With GGA-PBEsol, we obtain for Cu2CaSiS3Se in Cm, no. 8 a bulk modulus B of 67 GPa. Calculations on the Zr-Ru-Ir compound ZrRuIr2 in P4/mmm, no. 123 with r²SCAN yield a bulk modulus B of 274 GPa.